formula, case, method, remark, net spin moment of the cell [μB], largest spin moment on one atom [μB]
Hf3Zr2S4Se6, "Bi at the Hf position (next to 6 Se) in a sheet, 1/6 substitution", DFT-LDA, doubtful, 0.294, 0.024